First-principles data

At the r²SCAN level, Th2AgSi3 (P-6m2) shows a density ρ of 8.50 g/cm^3, a ΔE vs. competing phases of -10 meV/atom, an atomization energy per atom of 5.42 eV per atom and an electronic DOS g(EF) of 0.34 per eV per atom.

According to r²SCAN+rVV10, HgPb5Bi2 (I4/mmm) has a density ρ of 11.41 g/cm^3.

According to r²SCAN, Li2TiWO6 (Pc) has a density ρ of 5.45 g/cm^3 and an atomization energy per atom of 5.95 eV per atom.

According to r²SCAN, KNb3O7 (Pmmm) has a density ρ of 5.31 g/cm^3, an atomization energy per atom of 6.37 eV per atom and an electronic DOS g(EF) of 0.195 per eV per atom.

According to r²SCAN, Sc2AlO3(BO3) (C2/m) has a density ρ of 3.41 g/cm^3, a ΔE vs. competing phases of 30 meV/atom and an atomization energy per atom of 6.89 eV per atom.

At the r²SCAN level, Th2C7 (P-3m1) shows a density ρ of 7.77 g/cm^3, a ΔE vs. competing phases of 213 meV/atom, an atomization energy per atom of 7.29 eV per atom and an electronic DOS g(EF) of 0.43 per eV per atom.

According to r²SCAN, SrBeSiO4 (R3) has a density ρ of 3.56 g/cm^3, a ΔE vs. competing phases of 22 meV/atom and an atomization energy per atom of 6.25 eV per atom.

At the r²SCAN+rVV10 level, rock-salt thallous iodide shows a density ρ of 6.55 g/cm^3 and an atomization energy per atom of 2.61 eV per atom. Experimentally, TlI (Cmcm) has a cohesive energy of 2.1 eV per atom. Experimentally, TlI (yellow rhombic, Cmcm) has a density of 7.1 g/cm³.